Calculated properties

## orthorhombic Na₃KO₂ (Imma)
PBE0 results
remark: doubtful: it includes the strain energy of another functional's geometry
energy of mixing from K2O and Na2O in the P42/mnm structure: 26.40 meV/atom